Simulation summary

* amorphous In-Ga-Zn oxide (In:Ga:Zn = 3:1:2), O atom (neighbours Zn at 1.92 Å (which has 4 O), Zn at 1.97 Å (4 O), Zn at 2.06 Å (5 O), In at 2.14 Å (5 O)), defect-free, quenched sample 3, 1 eV broadening, energy scale calibrated to ZnO's measured peak: r²SCAN with half a core hole (remark: not checked against measurements; a learned potential made the glass) peak cross-section of the O K-edge absorption (1st of 3 peaks) 1.05 Mb, peak cross-section of the O K-edge absorption (2nd of 3 peaks) 0.99 Mb, peak cross-section of the O K-edge absorption (3rd of 3 peaks) 0.68 Mb
* amorphous indium gallium zinc oxide with an atomic ratio of In:Ga:Zn = 2:1:1, mean spectrum of 8 random O atoms, defect-free, melt-quenched sample 4, broadened by 1 eV, energy scale aligned to the experimental peak of ZnO: r²SCAN with a full core hole (remark: not checked against measurements; a learned potential made the glass) peak cross-section of the O K-edge absorption (1st of 2 peaks) 0.89 Mb, peak cross-section of the O K-edge absorption (2nd of 2 peaks) 0.73 Mb
* amorphous InGaZnO4, O atom (neighbours Ga at 1.83 Å (which has 4 O), Ga at 1.92 Å (4 O), Zn at 2.12 Å (5 O)), defect-free, quenched sample 2, 1 eV broadening, energy scale calibrated to ZnO's measured peak: r²SCAN with half a core hole (remark: not checked against measurements; a learned potential made the glass) peak cross-section of the O K-edge absorption (1st of 3 peaks) 1.28 Mb, peak cross-section of the O K-edge absorption (2nd of 3 peaks) 1.09 Mb, peak cross-section of the O K-edge absorption (3rd of 3 peaks) 0.43 Mb
* amorphous indium gallium zinc oxide with an atomic ratio of In:Ga:Zn = 1:2:1, O atom (neighbours Ga at 1.80 Å (which has 4 O), In at 2.05 Å (6 O), In at 2.26 Å (5 O)), defect-free, melt-quenched sample 4, broadened by 1 eV, energy scale aligned to the experimental peak of ZnO: LAK with a full core hole on r²SCAN geometries (remark: not checked against measurements; a learned potential made the glass) peak cross-section of the O K-edge absorption (1st of 2 peaks) 0.88 Mb, peak cross-section of the O K-edge absorption (2nd of 2 peaks) 1.00 Mb
* amorphous indium gallium zinc oxide with an atomic ratio of In:Ga:Zn = 5:1:6, O atom (neighbours Zn at 2.00 Å (which has 3 O), In at 2.09 Å (5 O), Zn at 2.17 Å (5 O), Zn at 2.19 Å (4 O); 2.9 Å from the defect) at an O vacancy (charge 0; the missing O was bonded to 2 In and 2 Zn; nearest metals In at 1.6 Å, Zn at 1.8 Å, Zn at 2.1 Å, In at 2.3 Å and Ga at 3.7 Å), broadening of 1 eV, energy axis shifted so the ZnO peak matches experiment: LAK with a full core hole on r²SCAN geometries (remark: not checked against measurements; a learned potential made the glass) peak cross-section of the O K-edge absorption (1st of 5 peaks) 0.72 Mb, peak cross-section of the O K-edge absorption (2nd of 5 peaks) 0.90 Mb, peak cross-section of the O K-edge absorption (3rd of 5 peaks) 0.60 Mb, peak cross-section of the O K-edge absorption (4th of 5 peaks) 0.35 Mb, peak cross-section of the O K-edge absorption (5th of 5 peaks) 0.42 Mb
* amorphous indium gallium zinc oxide with an atomic ratio of In:Ga:Zn = 1:3:2, O atom (neighbours Ga at 1.82 Å (which has 4 O), Ga at 1.83 Å (4 O), Zn at 2.11 Å (4 O)), defect-free, melt-quenched sample 2, broadened by 1 eV, energy scale aligned to the experimental peak of ZnO: r²SCAN with a full core hole (remark: not checked against measurements; a learned potential made the glass) peak cross-section of the O K-edge absorption (1st of 4 peaks) 1.07 Mb, peak cross-section of the O K-edge absorption (2nd of 4 peaks) 0.96 Mb, peak cross-section of the O K-edge absorption (3rd of 4 peaks) 0.56 Mb, peak cross-section of the O K-edge absorption (4th of 4 peaks) 0.38 Mb
* amorphous indium gallium zinc oxide with an atomic ratio of In:Ga:Zn = 3:1:1, O atom (neighbours In at 2.05 Å (which has 6 O), In at 2.07 Å (5 O), In at 2.09 Å (6 O)), defect-free, melt-quenched sample 2, broadened by 1 eV, energy scale aligned to the experimental peak of ZnO: r²SCAN with a full core hole (remark: not checked against measurements; a learned potential made the glass) peak cross-section of the O K-edge absorption (1st of 3 peaks) 0.99 Mb, peak cross-section of the O K-edge absorption (2nd of 3 peaks) 0.66 Mb, peak cross-section of the O K-edge absorption (3rd of 3 peaks) 0.88 Mb
* amorphous indium gallium zinc oxide with an atomic ratio of In:Ga:Zn = 1:1:4, O atom (neighbours Zn at 2.01 Å (which has 4 O), Zn at 2.03 Å (4 O), In at 2.14 Å (5 O), In at 2.22 Å (5 O)), defect-free, melt-quenched sample 1, broadened by 1 eV, energy scale aligned to the experimental peak of ZnO: r²SCAN with a full core hole (remark: not checked against measurements; a learned potential made the glass) peak cross-section of the O K-edge absorption (1st of 2 peaks) 1.20 Mb, peak cross-section of the O K-edge absorption (2nd of 2 peaks) 0.32 Mb
* amorphous In-Ga mixed oxide with a molar In-to-Ga ratio of 3:1, O atom (of a hydroxyl; neighbours In at 2.08 Å (which has 5 O), In at 2.19 Å (6 O); H at 0.970 Å; 0.97 Å from the defect) at interstitial H (charge +1; as a hydroxyl; nearest metals In at 2.6 Å, In at 2.6 Å, Ga at 2.8 Å, In at 2.8 Å and In at 3.2 Å), broadening of 1 eV, energy axis shifted so the ZnO peak matches experiment: r²SCAN with a full core hole (remark: not checked against measurements; a learned potential made the glass; includes a lasting rearrangement of the glass) peak cross-section of the O K-edge absorption (1st of 3 peaks) 1.48 Mb, peak cross-section of the O K-edge absorption (2nd of 3 peaks) 0.76 Mb, peak cross-section of the O K-edge absorption (3rd of 3 peaks) 0.43 Mb
* amorphous indium gallium zinc oxide with an atomic ratio of In:Ga:Zn = 1:1:2, O atom (of a hydroxyl; neighbours Zn at 2.13 Å (which has 4 O), In at 2.17 Å (5 O), In at 2.39 Å (5 O); H at 1.018 Å; 1.02 Å from the defect) at interstitial H (charge +1; as a hydroxyl; nearest metals In at 2.5 Å, Zn at 2.5 Å, In at 2.7 Å, In at 2.7 Å and Zn at 2.7 Å), broadening of 1 eV, energy axis shifted so the ZnO peak matches experiment: r²SCAN with a full core hole (remark: not checked against measurements; a learned potential made the glass) peak cross-section of the O K-edge absorption (1st of 3 peaks) 1.01 Mb, peak cross-section of the O K-edge absorption (2nd of 3 peaks) 1.35 Mb, peak cross-section of the O K-edge absorption (3rd of 3 peaks) 0.37 Mb
* amorphous In-Zn mixed oxide with a molar In-to-Zn ratio of 1:3, O atom (neighbours Zn at 1.94 Å (which has 4 O), Zn at 2.02 Å (5 O), Zn at 2.03 Å (4 O), Zn at 2.07 Å (4 O)), defect-free, melt-quenched sample 2, broadened by 1 eV, energy scale aligned to the experimental peak of ZnO: r²SCAN with a full core hole (remark: not checked against measurements; a learned potential made the glass) peak cross-section of the O K-edge absorption (1st of 3 peaks) 1.35 Mb, peak cross-section of the O K-edge absorption (2nd of 3 peaks) 0.43 Mb, peak cross-section of the O K-edge absorption (3rd of 3 peaks) 0.49 Mb
* amorphous In-Ga-Zn oxide (In:Ga:Zn = 10:1:1), O atom (neighbours In at 2.04 Å (which has 5 O), In at 2.08 Å (6 O), In at 2.09 Å (5 O)), defect-free, quenched sample 4, 1 eV broadening, energy scale calibrated to ZnO's measured peak: LAK with a full core hole on r²SCAN geometries (remark: not checked against measurements; a learned potential made the glass) peak cross-section of the O K-edge absorption (1st of 4 peaks) 0.87 Mb, peak cross-section of the O K-edge absorption (2nd of 4 peaks) 0.68 Mb, peak cross-section of the O K-edge absorption (3rd of 4 peaks) 0.65 Mb, peak cross-section of the O K-edge absorption (4th of 4 peaks) 0.43 Mb